DFT results

r²SCAN+rVV10 run on CuNi4Se5 [Pmma] finished: atomic volume = 16.5 A^3/atom
r²SCAN run on Ca3N2 [P-4c2] finished: atomic volume = 17.2 A^3/atom
PBEsol run on cobalt palladium selenide (CoPdSe2) [P4_2/mmc] finished: atomic volume = 20.0 A^3/atom
r²SCAN+rVV10 run on SiSe3 [P2_1/c] finished: atomic volume = 27.7 A^3/atom
r²SCAN run on Ba3HfO5 [P4/ncc] finished: atomic volume = 19.6 A^3/atom
r²SCAN run on aluminum tungsten oxide (Al2WO5) [P-1] finished: atomic volume = 10.6 A^3/atom
HSE06+D3 run on bismuth platinum titanium oxide (BiPtTiO6) [P2_12_12_1] finished: atomic volume = 11.7 A^3/atom
r²SCAN run on sodium rhodium niobium oxide (NaRh2NbO6) [P2_12_12_1] finished: atomic volume = 11.3 A^3/atom